Simulation summary

Compound & Space group & Case & Functional & Minimum O-Al distance [Å] \\
\hline
RuAl & Pm-3m & Cu-O pair (Cu on Ru's site and interstitial O), CsCl type structure, 108-site supercell, 2.31 Å apart, sharing no host neighbours, O beside 2 Al and 1 Ru & r²SCAN & 1.79 \\